Simulation summary

DFT (r2SCAN) gives ScCoRh2C in P4/mmm a Weiss constant θ of 67 K.
r2SCAN with HSE06 band edges gives a Ni_Mg center in pseudobrookite-type magnesium dititanate (in the growth that favours it most) a formation energy in the 0 charge state with the Fermi level at the valence band maximum of 0.32 eV.
r2SCAN+rVV10 predicts that Ag2PbIrCl8 in P2/m has an unsigned quadrupole coupling constant (QCC) of Ir of 78.0 MHz and a highest NQR transition frequency for Ir of 39.2 MHz.
DFT (r2SCAN) predicts that CoZr6Cl15 in Im-3m (at 600 K) has a median MFP of heat-carrying phonons of 21 nm, a κ-weighted median phonon speed of 2.1 km/s and a median heat-carrier lifetime of 8.6 ps.
DFT (r2SCAN) gives SrPtAl2Ge in I4mm a main component V_zz of the EFG tensor at Pt of -12.3 ×10²¹ V/m² and an EFG asymmetry parameter η at the Pt site of 0.00.
r2SCAN + SOC predicts that MnIrGe2 in Pmmn has a Mn orbital moment for magnetization along the b axis of 0.035 μB, an Ir orbital moment for magnetization along the b axis of 0.014 μB and a manganese orbital moment m_orb for S ∥ a of 0.031 μB.
r2SCAN+U gives Na4NiPd3O8 in C2/m a critical temperature for antiferromagnetic order of 1.4 K.
r2SCAN shifted to the HSE06 gap gives KNa2CuF8 in P-1 an optical constant n at 589 nm of 1.29.
HSE06 + SOC predicts that Ba2SrTe3 in P-3m1 has a ratio of electrical conductivity to relaxation time at 900 K without doping of 3.1e-05 ×10¹⁸ per Ω m s.
DFT (r2SCAN) gives the 197Au Mössbauer spectrum of Cu14AuAl in Amm2 an Au quadrupole splitting of -0.77 mm/s, a main component V_zz of the EFG tensor at Au of -6.93 ×10²¹ V/m² and an EFG asymmetry parameter η at the Au site of 0.53.
r2SCAN with HSE06 band edges predicts that a Cr_V center in TlVO(SO4)2 in P212121 (in the growth that favours it most) has a formation energy in the +1 charge state with the Fermi level at the valence band maximum of 1.03 eV and a formation energy in the 0 charge state with the Fermi level at the valence band maximum of 1.50 eV.
GW (G0W0 from r2SCAN) gives CuAlP2Se6 in R3 a theoretical bandgap of 2.45 eV.
r2SCAN+rVV10 with HSE06 band edges predicts that Pbca ZnAs(010) on R-3m SrCN2(01-12) has a VBO (film − the substrate) of 1.37 eV and a CBO (film − the substrate) of -2.13 eV.
DFT (r2SCAN) gives AgHgPS4 in Pc a main component V_zz of the EFG tensor at Hg of 8.92 ×10²¹ V/m², an EFG asymmetry parameter η at the Hg site of 0.20, an unsigned quadrupole coupling constant (QCC) of Hg of 83.5 MHz and a highest NQR transition frequency for Hg of 42.0 MHz.
DFT (r2SCAN) gives the 197Au Mössbauer spectrum of Pd8AuGe2 in Immm an Au quadrupole splitting of 0.32 mm/s, a main component V_zz of the EFG tensor at Au of 2.97 ×10²¹ V/m² and an EFG asymmetry parameter η at the Au site of 0.12.
r2SCAN with HSE06 band edges gives Mo on As's site in Zn4O(AsO4)2 in P21/c (site 4e at 0.34 0.5 0.73, in the growth that favours it most) (remark: further charges may be stable) a formation energy (E_F = E_g/2) of -0.15 eV.
DFT (r2SCAN) gives Cu3MnSe4 in I-42m a r.m.s. amplitude of thermal vibration of Cu along the c-axis at T = 298 K of 0.146 Å, a Cu RMS displacement ⊥ c at 298 K of 0.145 Å, a r.m.s. amplitude of thermal vibration of Mn along the c-axis at T = 298 K of 0.136 Å, a Mn RMS displacement ⊥ c at 298 K of 0.137 Å, a r.m.s. amplitude of thermal vibration of Se along the c-axis at T = 298 K of 0.132 Å and a Se RMS displacement ⊥ c at 298 K of 0.132 Å.
DFT (r2SCAN) gives lithiowodginite (LiTa3O8) an average vibrational frequency of the tantalum atoms of 177 1/cm.
DFT (r2SCAN) predicts that CaLa2MgIr in P4/mmm has an unsigned quadrupole coupling constant (QCC) of La of 31.5 MHz and a highest NQR transition frequency for La of 6.56 MHz.
r2SCAN + SOC gives HfV2Fe9 in R-3m a magnetocrystalline anisotropy constant of 0.022 MJ/m³ and a magnetic anisotropy energy (MAE) of 0.0020 meV per magnetic atom.
DFT (r2SCAN) gives MnPt4CuGa2 in P4/mmm a main component V_zz of the EFG tensor at Pt of -12.1 ×10²¹ V/m² and an EFG asymmetry parameter η at the Pt site of 0.47.
r2SCAN + SOC gives CrB-type manganese monoboride a magnetocrystalline anisotropy constant of 0.30 MJ/m³, a magnetic anisotropy energy (MAE) of 0.031 meV per magnetic atom, a magnetocrystalline anisotropy field μ₀H_A of 0.51 T, a magnetic hardness parameter of 0.42 and a theoretical limit of the magnetic energy product (BH)_max of 386 kJ/m³.
HSE06 + SOC gives hole carriers in 8H-carborundum a S (600 K, doping 1e+18 cm⁻³) of 692 μV/K, a S (600 K, doping 1e+19 cm⁻³) of 494 μV/K, a S (600 K, doping 1e+20 cm⁻³) of 298 μV/K and a S (600 K, doping 1e+21 cm⁻³) of 127 μV/K.
r2SCAN+rVV10 gives the 193Ir Mössbauer spectrum of La2IrTe in R3m an Ir quadrupole splitting of -1.01 mm/s, a main component V_zz of the EFG tensor at Ir of -6.57 ×10²¹ V/m² and an EFG asymmetry parameter η at the Ir site of 0.00.